Simulation summary

At the DFT-r2SCAN level, Pt interstitial in a-Ti₃₈B₂₅N₃₇ (relaxed from the largest voids, mean over sites) (remark: a learned potential made the glass) shows a Bader charge of Pt (at rest) of -0.78 e, a Bader volume of Pt (at rest) of 20.0 Å³, a magnetic moment of Pt (at rest) of 0 μB and a distance from Pt to its nearest atom (at rest) of 2.14 Å.